DFT results

When substitutional Sn on the Ga site (SnGa) in cubic gallium monoarsenide (charge +1, atom: As with 3 Ga at 2.47 Å and 1 Sn at 2.60 Å, 2.6 Å from the defect) is calculated with PBEsol ΔSCF on r2SCAN geometries (remark: such values missed their lab check; one k-point can split like atoms by about 0.3 eV), the ΔBE(As 3d) vs. defect-free bulk is 0.43 eV.